Computed values

According to PBEsol on HSE06 geometries, a pair made of a Cu interstitial defect and Mg incorporated on the Si sublattice (Cuᵢ–Mg_Si) in quartz (silica) (P3₂21) (charge +2, spin 3/2, about C1 symmetry, nucleus: O with 1 Si at 1.62 Å, 1 Mg at 1.91 Å and 1 Cu at 1.92 Å, 3.24 Å from the atom with the most spin) has an isotropic hyperfine parameter a for ¹⁷O of -14.3 MHz, an electron–nuclear dipolar coupling constant T for ¹⁷O (A∥ = A_iso + 2T) of -6.98 MHz and a ∫(ρ↑ − ρ↓) dV over the atom's Voronoi cell of 0.178 electrons.
At the PBEsol on HSE06 geometries level, a pair made of Nb incorporated on the Hf sublattice and In incorporated on the Hf sublattice (Nb_Hf–In_Hf) in m-hafnium oxide (charge -1, spin 1/2, about C1 symmetry, nucleus: O with 1 Nb at 1.94 Å, 1 Hf at 2.10 Å and 1 In at 2.13 Å, 1.94 Å from the atom with the most spin) (remark: the sign means little, as η is near 1) shows a nuclear quadrupole coupling constant of ¹⁷O of -1.30 MHz.
At the HSE06-D3(BJ)//r2SCAN+rVV10 with a ωB97M-V cluster correction level, the reaction N-H* + SiMe4 → N-SiMe3* + CH4 (first ligand exchange) on β-Si3N4(0001) with 6.0 NH2 and 6.0 NH per nm² (1.50 nm² cell) (remark: not checked against measurements) shows a ΔE_ads of the pre-reaction complex (negative when bound) of -0.46 eV, a reaction energy with reactants and products at infinite separation of -1.08 eV, a reaction energy from isolated reactants to adsorbed products (before desorption) of -1.22 eV and an energy required to desorb the gaseous product of 0.15 eV.
According to r2SCAN+rVV10, the band of the O-H stretch of weakly hydrogen-bonded OH bonded to two Al (the higher in wavenumber of 2 such; one mode per cell) at the reacting site before the step O-H* + O-SiMe2(NMe2)* → (O)2SiMe2* + HNMe2 (earlier: SiMe2(NMe2)2 binds at O-H and loses NMe2 as HNMe2) on hydroxylated α-Al₂O₃(0001) with a bridging OH density of 15.3 nm⁻² (simulation cell of 1.4 nm²) (remark: such values missed their lab check in r2SCAN+rVV10) has a harmonic frequency of 3894 cm⁻¹ and a harmonic frequency of the deuterated isotopologue (D replacing H) of 2834 cm⁻¹.